Simulation summary

According to r2SCAN+rVV10, PdPtSeBr2 in Cm has an atomic volume of 24.2 Å3/atom.

According to r2SCAN meta-GGA, cubic MoSBr in F-43m (remark: without LO-TO splitting) has a highest phonon wavenumber at q = 0 (without LO–TO splitting) of 466 cm^-1.

At the HSE06 hybrid DFT level, tetragonal ZnSb2O4 in P4_2/mbc shows a calculated smallest direct band-gap energy Eg,dir of 3.57 eV.

At the r2SCAN meta-GGA level, hexagonal intermetallic CaMgIn in P-62m shows a width of the energy window where the principal components of Re ε differ in sign of 0.00 eV, a CIE 1976 a,b chroma of 4, a lightness L* of 82, an a* (redness/greenness) of 2, a yellowness (b*) of -3 and a lowest principal plasma energy of 3.46 eV.